Q: What does r2SCANh give for Ca32Ti7NbN32 (P1) (element: H)?
A: The mean binding energy of H in the voids is 1.40 eV, the swelling on filling with H is 0.0 %, the H atoms taken up per formula unit is 1 and the calculated band gap once filled with H is 2.60 eV.

Q: What does DFT-r2SCAN give for WC-type niobium nitride (#187) (element: H)?
A: The mean binding energy of H in the voids is -1.26 eV, the swelling on filling with H is 16.2 % and the H atoms taken up per formula unit is 1.

Q: What does DFT-HSE06 give for zirconium titanate (ZrTiO$_4$) (#13) (element: H)?
A: The mean binding energy of H in the voids is -0.30 eV, the swelling on filling with H is 73.2 % and the calculated band gap once filled with H is 5.42 eV.

Task: estimate the DFT-r2SCAN result for TaHf$_2$C$_3$ (#12) (element: H).
Answer: mean binding energy of H in the voids -1.49 eV, swelling on filling with H 9.5 % and H atoms taken up per formula unit 2